DFT results

PBEsol gives the band of the umbrella of CH3 bonded to Si (the higher in wavenumber of 2 such; 2 modes per cell) at the reacting site after the step O-H* + HfCl4 → O-HfCl3* + HCl on α-cristobalite SiO2(101) with 2.4 OSiMe3 and 2.4 OH per nm² (1.6 nm² cell) (remark: not checked against measurements; one of several forms of this termination; the product may have lower forms; rough, from few k-points) an in-plane infrared intensity I_x + I_y per cell of 56 km/mol.
r2SCAN+rVV10 gives the band of the bend of SiH bonded to three Si (8 modes per cell) at the reacting site after the step Si-H* + MoOCl4 → Si-MoOCl3* + HCl on hydrogen-terminated silicon (100)-(2×1) with one hydrogen atom at each end of every dimer (1.2 nm² cell) (remark: not checked against measurements; the product may have lower forms) an infrared band strength per cell for out-of-plane polarisation of 0.5 km/mol.
rev-vdW-DF2 predicts that the band of the bend of OH bonded to two Hf (the 2nd highest in wavenumber of 4 such; 2 modes per cell) at the reacting site before the step O-H* + (O)2HfCl2* → (O)3HfCl* + HCl (earlier: HfCl4 binds at O-H and loses Cl as HCl, then the grafted group loses Cl as HCl to another O-H; one surface proton had also moved) on hydroxylated m-HfO2(001) (7.6 μ-OH per nm²) (1.1 nm² cell) (remark: not checked against measurements) has an infrared band strength per cell for out-of-plane polarisation of 35 km/mol.
PBEsol predicts that the band of the symmetric N-H stretch of weakly hydrogen-bonded NH2 bonded to Si (4 modes per cell) at the reacting site before the step Ru(chd)(CO)3 → Ru(chd)(CO)2* + CO (chd = 1,3-cyclohexadiene) on β-Si3N4(0001) with 6.0 NH2 and 6.0 NH per nm² (1.5 nm² cell) (remark: not checked against measurements) has an infrared band strength per cell for out-of-plane polarisation of 9.0 km/mol.